Simulation summary

formula; symmetry; functional; atomic volume [Å3/atom]
Be2VN3; Cmc21; r2SCAN; 8.7
tetragonal K₄Pt; P4/mcc; r2SCAN+rVV10; 48.9